First-principles data

formula; symmetry; method; result
cubic YTiCl6; Fm-3m; LDA; magnetic moment 0.12 μB/atom
orthorhombic ordered Cd0.25Mg0.75S0.75Se0.25; Amm2; r²SCAN; electron effective mass 0.23 m_e